## TaSTe (R3m)
r2SCAN+D3(BJ) results
density of states within about 0.2 eV of the Fermi level: 0.921 states/eV per atom
mean Fermi velocity: 2.197 10⁵ m/s

## wurtzite MgSe
SevenNet-0 (machine-learned potential) results
elastic constant C44: 17.95 GPa
Poisson's ratio (Hill average): 0.317
longitudinal speed of sound in a polycrystal: 4.811 km/s
transverse speed of sound in a polycrystal: 2.489 km/s
elastic Debye temperature: 276.4 K

## PbHfMoO6 (F-43m), on the lattice of BaHfMoO6
PET-MAD-S 1.6 (machine-learned potential) results
remark: without LO-TO splitting
highest zone-center phonon: 884 cm⁻¹

## Sn2GeSiO8 (Pmmm), -0.8% uniaxial strain along [100]
DFT (PBE) results
hole mass (harmonic mean over directions): 1.651 m_e
energy relative to the unstrained cell: 0.716 meV/atom
uniaxial stress, positive in tension: -2.542 GPa

## Pt2GeSi (Pmc21), +4.5% shear strain between [100] and [001]
PET-OMAD-S (machine-learned potential) results
energy relative to the unstrained cell: 4.738 meV/atom
shear stress: 2.172 GPa

## Pb8S2Se3Te3 (Pmm2)
DFT (PBEsol) results
remark: doubtful: it includes the strain energy of another functional's geometry
formation energy: -0.42 eV per atom

## CrTaC2 (P4/mmm)
DFT (PBE) results
magnetic moment: 0.56 μB per atom

## GeSi5 (Imm2)
Tersoff (force field) results
lowest optical phonon at the zone centre (negative if imaginary): 169.0 cm⁻¹

## InScO3 (R3m)
DFT (PBEsol) results
remark: without LO-TO splitting
highest zone-center phonon: 597 cm⁻¹

## RhCo (P-6m2)
DFT (PBE) results
density of states within about 0.2 eV of the Fermi level: 1.072 states/eV per atom
mean Fermi velocity: 3.674 10⁵ m/s
spin polarisation near the Fermi level: -16.93 %
largest spin moment on one atom: 1.965 μB

## Na3Tl2CoO4 (Pmn21)
PBE+U results
largest spin moment on one atom: 2.920 μB

## InP (Pa-3), on the lattice of InAs
DFT (PBEsol) results
calculated band gap: 0.00 eV
observed: unstrained InP (phase not stated): band gap = 1.34 eV (direct, optical)

## CoNi2Si6 (P-3m1), +1.5% biaxial strain in the (0001) plane
revPBE results
remark: doubtful
energy relative to the unstrained cell: 6.008 meV/atom

## InGaPSb (Pmm2)
r2SCAN meta-GGA results
remark: doubtful: so small a gap may close between the k-points
calculated band gap: 0.07 eV

## Ge2As2Te5 (P-3m1), +1.6% biaxial strain in the (0001) plane
GW (G0W0@PBEsol) results
remark: doubtful: the step to a band edge, which was taken from another method's bands, may not hold here
calculated band gap: 0.32 eV

## Ge3HfSn2S9 (Cmmm)
DFT (PBEsol) results
remark: doubtful
density of states within about 0.4 eV of the Fermi level: 0.360 states/eV per atom